DFT results

1. BeAu in contact with AlGaN2 (10-10): r2SCAN with HSE06 band edges (remark: this method failed its lab check) n-type Schottky barrier 1.93 eV, p-type Schottky barrier 2.26 eV
2. ZrRu (100) [Pm-3m]/lutetium oxide (100) [Ia-3] Schottky contact: r2SCAN+rVV10 with HSE06 band edges (remark: this method failed a lab check: a barrier's change between two metals on one substrate) n-type Schottky barrier 1.73 eV, p-type Schottky barrier 3.98 eV
3. I4/mcm TiSb2(110) on P41212 SiO2(101): r2SCAN+rVV10 with HSE06 band edges (remark: this method failed a lab check: a barrier's change between two metals on one substrate) n-type Schottky barrier 2.84 eV, p-type Schottky barrier 4.71 eV
4. ruthenium diboride in contact with 3C-SiC (110): r2SCAN with HSE06 band edges (remark: this method failed its lab check) n-type Schottky barrier 0.65 eV, p-type Schottky barrier 1.57 eV